Calculated properties

TaSi₂–InP(110) interface; r²SCAN; interfacial energy 1.62 J/m2